DFT results

r2SCAN run on CdO (cadmium(II) oxide) (space group I4/m) finished: unit-cell parameter a = 9.066 Å, c-axis lattice parameter = 3.760 Å
HSE06 run on Rh3Cu (space group R-3m), (11-20) surface, 4.0 Å film finished: computed VBM–CBM gap = 0.00 eV
r2SCAN-L run on A15 Mo3Al (space group Pm-3n), As substituting for Mo, 1/24 substitution (remark: doubtful: it includes the strain energy of another functional's geometry) finished: ΔE_sub = 1.95 eV
WC run on Co4NiCu2(11-20) surface (space group R3m), 3.7 Å thick (remark: doubtful: it includes the strain energy of another functional's geometry) finished: surface energy per unit area = 2.86 J/m2
HSE06 run on InAl5As4Sb2 (space group P3m1) finished: computed E_LUMO − E_HOMO = 0.249 eV
r2SCAN+rVV10 run on CdI2-type titanium(IV) telluride, Co substituting for Ti, 1/9 substitution finished: electronic density of states near the Fermi level (within about 0.4 eV) = 0.432 states/eV per atom
HISS run on Mg2BN2Br, thin (010)-oriented layer, thickness ~10 Å, Ga replacing the outermost B atoms finished: ionization energy = 6.08 eV
LDA run on Ta3B4 (space group Immm), In substituting for Ta (7-fold site), 16.7% In finished: electronic density of states near the Fermi level (within about 0.4 eV) = 0.229 states/eV per atom
r2SCAN run on Cu2Al3 (space group P-3m1), Zr substituting for Al (6-fold site), 1/27 substitution finished: unit-cell parameter a = 4.142 Å, c-axis lattice parameter = 4.991 Å, ⟨d_NN⟩ (dopant site, 6-fold coordination) = 2.647 Å, per-atom volume change ΔV/V_0 = 1.926 %
PBEsol run on IrRhZnAl (space group P-43m) finished: B_0 = 225 GPa
HISS+SOC run on ordered Sn0.4Ge0.6Se0.8Te0.2(010) surface (space group Cm), 4.1 Å thick finished: computed E_g (direct) = 1.657 eV
r2SCAN run on Fe4Co2PtNi (space group P4/mmm), neutral Fe-on-Co antisite, 32-atom cell, from the pure elements (remark: doubtful: it includes the strain energy of another functional's geometry) finished: E_form = 0.18 eV
LDA run on Ni6CuIn5 (space group P-6m2), Cd substituting for In (site 2 of 4), 1/15 substitution finished: electronic density of states near the Fermi level (within about 0.4 eV) = 0.610 states/eV per atom
PBEsol run on Be7FeCu8 (space group I4/mmm), near configuration finished: electronic density of states near the Fermi level (within about 0.4 eV) = 0.330 states/eV per atom, DOS spin polarization near E_F = -18.40 %, net spin magnetisation per cell = 4.214 μB, maximum atom-resolved spin moment = 2.145 μB
PBEsol run on TiV4Pt5 (space group P4/mmm) finished: volume per atom = 14.0 Å³/atom
mBEEF run on CaCdNb4O12 (space group C2/m) finished: computed VBM–CBM gap = 3.74 eV
HSE06 run on CoGa2 (space group P2_1/m), Al substituting for Ga (11-fold site), 1/24 substitution finished: electronic density of states near the Fermi level (within about 0.4 eV) = 0.223 states/eV per atom
r2SCAN run on ordered In0.4Al0.6N (space group I-4m2), O substituting for N (site 3 of 3), 1/25 substitution finished: unit-cell parameter a = 3.253 Å, c-axis lattice parameter = 23.32 Å, ⟨d_NN⟩ (dopant site, 4-fold coordination) = 2.081 Å, per-atom volume change ΔV/V_0 = 0.434 %
SevenNet-0 (machine-learned potential) run on Bi2CuO4 (copper bismuthate) (space group I4/mmm), (100) face, 5.9 Å thick finished: surface energy per unit area = 0.67 J/m2
r2SCAN run on PdIn (space group Pm-3m), Lu substituting for In, 1/16 substitution finished: ΔE_sub = -1.26 eV
PBEsol run on RhAu4(110) surface (space group I4/m), 13.5 Å thick finished: electronic density of states near the Fermi level (within about 0.2 eV) = 0.902 states/eV per atom
HSE06 run on KRbSn2S3 (space group R-3m) finished: density = 3.045 g/cm³, mean nearest-neighbour distance = 2.812 Å, unit-cell parameter a = 7.502 Å, c-axis lattice parameter = 15.38 Å, mean separation ⟨d⟩ between sulfur and its 2 closest neighbors = 2.516 Å
r2SCAN+SOC run on KIrS2(11-20) surface (space group R3m), 12.9 Å thick (remark: doubtful: it includes the strain energy of another functional's geometry) finished: surface energy per unit area = 0.92 J/m2
rVV10 run on CoFCl (space group P2_1/m), ultrathin sheet, 2L (remark: doubtful) finished: hole effective mass m_h* harmonically averaged over directions = 5.764 m0